DFT results

Calculations on a vanadium-on-Mg substitution in rock-salt MgO (charge +2, spin 1/2, about D4h symmetry) with HSE06 yield a total spin-up minus spin-down population of the Mg atoms of 0.00 electrons, a total spin-up minus spin-down population of the O atoms of 0.03 electrons and a total spin-up minus spin-down population of the V atoms of 0.96 electrons.
With r2SCAN on HSE06 geometries, we obtain for Mg on Si's site next to Si on N's site in β-Si3N4 (P63/m) (charge -2, spin 1/2, on the N site with 3 Si at a mean 1.74 Å, about Cs symmetry) a total spin-up minus spin-down population of the Mg atoms of 0.10 electrons, a total spin-up minus spin-down population of the N atoms of 0.29 electrons and a total spin-up minus spin-down population of the Si atoms of 0.60 electrons.